DFT results

Task: estimate the r2SCAN meta-GGA result for HfTi3C2Se2 (P3m1, trigonal).
Answer: formation energy -1.2 eV atom⁻¹

Task: estimate the r2SCAN+rVV10 result for YMgInCl6 (P-31c, trigonal).
Answer: formation energy -2.1 eV atom⁻¹

Task: estimate the r2SCAN+rVV10 result for C38H34N6 (P-1, triclinic).
Answer: formation energy 0.0 eV atom⁻¹

Task: estimate the r2SCAN meta-GGA result for Sc2MnPt3Si4 (P-4m2, tetragonal).
Answer: formation energy -1.0 eV atom⁻¹

Task: estimate the r2SCAN+rVV10 result for Tl4Se2S (Cmcm, orthorhombic).
Answer: formation energy -0.3 eV atom⁻¹

Task: estimate the r2SCAN+rVV10 result for PbZnSn2Cl8 (P-1, triclinic).
Answer: formation energy -1.3 eV atom⁻¹

Q: What does r2SCAN meta-GGA give for Ca2Ni3PdAs4 (P-4m2, tetragonal)?
A: The formation energy is -0.7 eV atom⁻¹.

Q: What does r2SCAN+U give for Ca2CoNbO6 (P21/m, monoclinic)?
A: The formation energy is -2.8 eV atom⁻¹.